Computed values

| Crystal | Symmetry | lab value | Functional | Remark | ΔHf [eV/atom] |
|---|---|---|---|---|---|
| rhombohedral SrCu4P2 | R-3m | - | MS0 | - | -0.37 |
| orthorhombic KRbLi2I4 | Amm2 | - | PBEsol+D3 | - | -1.62 |
| cubic Cu7AgP4 | P-43m | - | r²SCAN | - | -0.05 |
| triclinic Mn2WCo3Pt3Ni3 | P-1 | - | r²SCAN | - | -0.23 |
| tetragonal LiBiTi2O6 | P4mm | - | r²SCAN | - | -2.65 |
| tetragonal Hf2TaC2N | I4mm | - | PET-OMAD-S (machine-learned potential) | - | -1.25 |
| trigonal NaKPdC2 | P3m1 | - | HSE06 | - | -0.03 |
| cubic Sr3PCl3 | Pm-3m | - | PBEsol | - | -2.09 |
| tetragonal CaSn2Sb | P4/mmm | - | PBEsol | - | -0.47 |
| rhombohedral Pb2Hg2Se3Te | R3m | - | PBEsol+D3 | - | -0.18 |
| tetragonal K2TeO4 | I4/mmm | - | RPA@r2SCAN | - | -1.58 |
| trigonal HfZr3Se6Te2 | P3m1 | - | LDA | doubtful: it includes the strain energy of another functional's geometry | -1.25 |
| monoclinic KO3 | P21 | KO3 (I4/mcm): formation enthalpy -260.2 kJ/mol, or -0.6742 eV/atom (298 K) | LDA | - | -0.83 |
| tetragonal CsIn4Br5 | I4/m | - | PET-OMAD-S (machine-learned potential) | - | -0.91 |
| tetragonal Ca2PtNiGe2 | P-4m2 | - | PET-OMat-S (machine-learned potential) | - | -0.64 |
| Sc2CoNi5B4 | Cmmm | - | PBEsol | - | -0.57 |